Computed values

According to PBEsol, ordered In$_{0.5}$Ga$_{0.5}$P (11-20) [P3m1, no. 156] (6.0 Å film) has an E$_{vac}$ − E$_{CBM}$ of 4.51 eV.
According to PBEsol, NbTaO$_5$ [Cm, no. 8] has a V/N of 13.8 Å³/atom.